Simulation summary

With PBEsol, we obtain for substitutional calcium in face-centered cubic Au (6.25% Ca substitution) a density of states within about 0.4 eV of the Fermi level of 0.301 states/eV per atom.

With r2SCAN+SOC, we obtain for LaBa8 [I4/mmm] a density of states within about 0.4 eV of the Fermi level of 1.777 states/eV per atom.

With HSE03, we obtain for a neutral F vacancy in CaAuF4 [I4/mcm] (24-atom cell) (remark: doubtful: the average over energy may be far from the value at the Fermi level itself, and can even change the other way) a density of states within about 0.4 eV of the Fermi level of 0.334 states/eV per atom.

Calculations on a neutral H interstitial in La2Sc2In2O [I4/mmm] (35-atom cell) with PBEsol yield a density of states within about 0.4 eV of the Fermi level of 0.615 states/eV per atom.

With MS-B86bl, we obtain for Ag9Ge2O8I [C2/m] a density of states within about 0.4 eV of the Fermi level of 0.265 states/eV per atom.

Calculations on neutral antisite iridium on the tantalum sublattice in Co6IrTa [P4/mmm] (32-atom simulation cell) with r2SCAN yield a density of states within about 0.4 eV of the Fermi level of 0.918 states/eV per atom, a spin polarisation near the Fermi level of -47.58 %, a net spin moment of the cell of 41.62 μB and a largest spin moment on one atom of 1.946 μB.

Calculations on niobium substituting for platinum in PtTe2 [P-3m1] (11.1% Nb substitution) with MS0 yield a density of states within about 0.4 eV of the Fermi level of 0.391 states/eV per atom.

Calculations on Zn6AgZr2 [P6/mmm] with r2SCAN yield a density of states within about 0.4 eV of the Fermi level of 0.505 states/eV per atom.

With PBEsol, we obtain for neutral antisite chromium on the nickel sublattice (site 1 of 5) in CuNi14Cr [P4/mmm] (32-atom simulation cell) (remark: doubtful) a density of states within about 0.4 eV of the Fermi level of 1.504 states/eV per atom, a spin polarisation near the Fermi level of -19.74 %, a net spin moment of the cell of 7.945 μB and a largest spin moment on one atom of 0.758 μB.

Calculations on Rh5VMg2B2 [P4/mbm] with PBEsol yield a density of states within about 0.4 eV of the Fermi level of 0.394 states/eV per atom, a spin polarisation near the Fermi level of 15.72 % and a largest spin moment on one atom of 0.427 μB.

With r2SCAN, we obtain for cadmium substituting for indium (site 2 of 3) in Ga2In5Sb7 [F222] (20% Cd substitution) a density of states within about 0.4 eV of the Fermi level of 0.383 states/eV per atom.

With r2SCAN, we obtain for AlAu6MgBa2 [R-3m] a density of states within about 0.4 eV of the Fermi level of 0.387 states/eV per atom.

Calculations on K3ScTa2O9 [P-3m1] with optB88-vdW yield a density of states within about 0.4 eV of the Fermi level of 0.577 states/eV per atom.

With WC, we obtain for iron substituting for cobalt (site 5 of 5) in Co5Rh3Ru2 [P3m1] (20% Fe substitution) a density of states within about 0.4 eV of the Fermi level of 1.242 states/eV per atom, a spin polarisation near the Fermi level of -8.43 %, a net spin moment of the cell of 9.292 μB and a largest spin moment on one atom of 2.312 μB.

With LDA+SOC, we obtain for Al substituting for Ga in Zr2PdGa [P4/mmm] (25% Al) a density of states within about 0.4 eV of the Fermi level of 0.783 states/eV per atom.

With r2SCAN, we obtain for Ga3RuSr2 [P6_3/mmc] a density of states within about 0.4 eV of the Fermi level of 0.543 states/eV per atom.

Calculations on Ga4YLaCa2Si4 [C2/m] with r2SCAN yield a density of states within about 0.4 eV of the Fermi level of 0.336 states/eV per atom.

Calculations on a neutral boron interstitial defect in InCuPtHf [F-43m] (32-atom simulation cell) with LDA yield a density of states within about 0.4 eV of the Fermi level of 0.371 states/eV per atom.

With WC, we obtain for cubic perovskite BaNbO3 [Pm-3m] a density of states within about 0.4 eV of the Fermi level of 0.285 states/eV per atom.

Calculations on a neutral vacancy on the platinum sublattice (site 5 of 5) in Pt14FeTi [P4/mmm] (32-atom simulation cell) with PBEsol yield a density of states within about 0.4 eV of the Fermi level of 1.034 states/eV per atom, a spin polarisation near the Fermi level of -1.59 %, a net spin moment of the cell of 8.574 μB and a largest spin moment on one atom of 3.268 μB.

Calculations on hafnium substituting for tungsten in WNb4C2N3 [P-6m2] (substituted fraction x = 1/4) with r2SCAN yield a density of states within about 0.4 eV of the Fermi level of 0.345 states/eV per atom.

With rev-vdW-DF2, we obtain for neutral antisite zirconium on the tin sublattice (site 1 of 2) in Sn2TaZrS8 [P2/m] (24-atom simulation cell) a density of states within about 0.4 eV of the Fermi level of 0.285 states/eV per atom.

Calculations on Nb3Hf4C7 [C2/m] with r2SCAN yield a density of states within about 0.4 eV of the Fermi level of 0.262 states/eV per atom.

With AM05, we obtain for Cl substituting for Se in CaYSe2 [R-3m] (1 in 14) a density of states within about 0.4 eV of the Fermi level of 0.386 states/eV per atom.

Calculations on a neutral V-on-Ni antisite in V2NiCu [P4/mmm] (36-atom cell) with PBEsol yield a density of states within about 0.4 eV of the Fermi level of 1.083 states/eV per atom.

With HSE06, we obtain for CaAg6Al6 [C2/m] a density of states within about 0.4 eV of the Fermi level of 0.241 states/eV per atom.

Calculations on hafnium substituting for zirconium in TaZrK2O6 [Fm-3m] (substituted fraction x = 1/4) with r2SCAN yield a density of states within about 0.4 eV of the Fermi level of 0.479 states/eV per atom.

Calculations on a neutral vacancy on the copper sublattice in AlZnCuBa [R3m] (32-atom simulation cell) with r2SCAN yield a density of states within about 0.4 eV of the Fermi level of 0.531 states/eV per atom.

Calculations on Pd2PtZr [P4/mmm] with r2SCAN+SOC (remark: doubtful: the average over energy may be far from the value at the Fermi level itself, and can even change the other way) yield a density of states within about 0.4 eV of the Fermi level of 0.444 states/eV per atom.

Calculations on a neutral La vacancy (3-fold site) in La8SiSb5 [I-4] (28-atom cell) with PBEsol yield a density of states within about 0.4 eV of the Fermi level of 0.788 states/eV per atom.

With PBEsol, we obtain for a neutral vacancy on the gold sublattice (site 4 of 5) in CuAg3Au12 [P4/mmm] (32-atom simulation cell) a density of states within about 0.4 eV of the Fermi level of 0.296 states/eV per atom.

With PBEsol, we obtain for Ta3Ti3Ge4 [C2] a density of states within about 0.4 eV of the Fermi level of 0.393 states/eV per atom.